First-principles data

formula & space group & system & theory & result \\
\hline
MgCdSn2P4 & I-4 & (101) surface & r²SCAN+rVV10 & γ_surf 0.9 J/m^2 \\
V₆C₅ & P3₁12 & - & r2SCAN & K0 250 GPa \\